the gas-phase dissociation Fe(NO)2 → Fe(NO) + NO by r2SCAN-D4//ωB97X-D3(BJ) (remark: not checked against measurements; a ground state's spin is unsure) => BDE at 0 K 2.82 eV
O interstitial at the Σ3 (111)[1-10] symmetric tilt grain boundary of CsCl-type RuAl, 6.49 solutes per nm² of boundary by LAK + Landauer transport (remark: the same calculation in r2SCAN missed its lab check on pure metals' clean boundaries; the functionals differ widely on the added resistance; may not be converged) => solute-induced increase in specific grain boundary resistance 0.51 fΩ m², areal resistance 2.04 fΩ m², R̄ 73.9 %, Landauer conductance per unit cross-sectional area 0.3629 ×10¹⁵ S/m²
CaIrSn₂ [Cmcm], r2SCAN-optimized geometry with lattice parameters a < c < b by PBEsol + Boltzmann transport with a constant mean free path (remark: not checked against measurements) => orbital contribution to the transverse MR ratio (3-axis avg., B·λ = 100 T·nm) 1.5 %, orbital contribution to the transverse MR ratio (3-axis avg., B·λ = 1000 T·nm) 39 %, orbital Δρ∥/ρ0 averaged over three axes at Bℓ = 100 T·nm 0.51 %, orbital Δρ∥/ρ0 averaged over three axes at Bℓ = 1000 T·nm 10 %
reconstruction of the clean β-phase Ga₂O₃ (010) face, decorated with 20.4 hydrogen adatoms per nm², removal of one surface atom as H2O(g), 1.37 nm^2 surface supercell by rev-vdW-DF2//r2SCAN+rVV10 (remark: not checked against measurements; a rebuilt layer, which a real surface needn't reach; an upper bound) => E_removal (easiest site found, any ligands from the surface) 0.58 eV
the aqueous conversion of [Cu(S2O3)(H2O)3] (square pyramidal, doublet, ligand bound by 1 S and 1 sulfuryl O) to [Cu(S2O3)(H2O)5] (octahedral, doublet, ligand bound by 1 S), balanced by liquid water; ligand, in any protonation state: thiosulfate by ωB97M-V/SMD//B3LYP-D4 with 12 explicit outer waters and a learned potential's vibrations (remark: not checked against measurements; unsure by about 10 kJ/mol) => standard ΔG at 25 °C 21.0 kJ/mol
wurtzite zinc monoxide [P6₃mc], nitrogen-nitrogen pair (N_O–N_O), charge +1, spin 1/2, about C1 symmetry, nucleus: Zn with 3 O at 1.92 to 1.93 Å and 1 N at 2.11 Å, 2.82 Å from the atom with the most spin by r2SCAN on HSE06 geometries (remark: this charge is never the stable one; the isotropic part lacks core polarization) => ⁶⁷Zn isotropic hyperfine interaction A_iso 32.7 MHz, ⁶⁷Zn anisotropic hyperfine constant b (A∥ = a + 2b) 3.26 MHz
B-substituted wurtzite AlN (16.7% cation-site substitution), (0001) film, in-plane biaxial strain -3%, a single quasi-random Al₄₀B₈N₄₈ configuration by r2SCAN+rVV10 => effective coordination of Al atoms 4.0, average bond distance of Al to its bonded neighbors 1.850 Å, effective coordination of B atoms 3.8, average bond distance of B to its bonded neighbors 1.608 Å, effective coordination of N atoms 3.6, average bond distance of N to its bonded neighbors 1.781 Å
one O2 molecule on free-standing monolayer 1H-WS2 with two S vacancies, one in each face and as close as they can be by rev-vdW-DF2 on r2SCAN+rVV10 geometries (remark: r2SCAN+rVV10 missed its lab check on the few such cases measured; one such state, which may not be the lowest) => energy relative to the free gas (dissociated and chemisorbed) -8.81 eV